Simulation summary

According to r²SCAN on HSE06 geometries, an Au dopant on a Ga site (AuGa) in zinc-blende GaAs (charge +1, spin 3/2, about C3v symmetry, nucleus: Ga with 4 As at 2.45 to 2.47 Å, 4.04 Å from the atom with the most spin, mean of 3 alike) (remark: the ground state is unsure) has a net spin within the atom's Voronoi cell of 0.018 electrons.